Computed values

Calculations on the reaction SiHCl3(g) → SiCl3* + H* (dissociative adsorption) at the two atoms of one dimer (bare Ge and bare Ge) on otherwise H-covered Si(001)-2×1 (2.36 nm² cell) with r²SCAN+rVV10 yield a transition-state interatomic distance of the Si–Ge bond made in the reaction of 2.90 Å, a transition-state interatomic distance of the H–Ge bond made in the reaction of 1.79 Å, a transition-state interatomic distance of the Si–H bond broken in the reaction of 1.59 Å and a lower bound on the imaginary frequency of the transition state of 101 cm⁻¹.
Calculations on the reaction SiH2Cl2(g) → SiHCl2* + H* (dissociative adsorption; SiHCl2 goes to the Ge rest atom and H to the Ge adatom) at an adatom and the nearest rest atom (bare Ge and bare Ge) on clean Ge(111) 2×2 surface with Ge adatoms (1.66 nm² cell) with r²SCAN+rVV10 yield a transition-state interatomic distance of the Si–Ge bond made in the reaction of 2.49 Å, a transition-state interatomic distance of the H–Ge bond made in the reaction of 1.92 Å, a transition-state interatomic distance of the Si–H bond broken in the reaction of 1.61 Å and a lower bound on the imaginary frequency of the transition state of 50 cm⁻¹.